DFT results

GaN (wurtzite), Ca content 33.3% and Nb content 16.7% of cation sites, unstressed single-domain crystal, disorder represented by a single Ga24Ca16Nb8N48 quasirandom cell by DFT (PBEsol) (remark: not checked against measurements; functionals disagree widely) → e33 1.11 C m⁻²
AlN (wurtzite), In content 16.7% and Y content 16.7% of cation sites, unstressed single-domain crystal, disorder represented by a single Al32In8Y8N48 quasirandom cell by r²SCAN+rVV10 (remark: not checked against measurements) → e33 1.65 C m⁻², e31 -0.67 C m⁻², e15 -0.42 C m⁻², e31,f -1.35 C m⁻²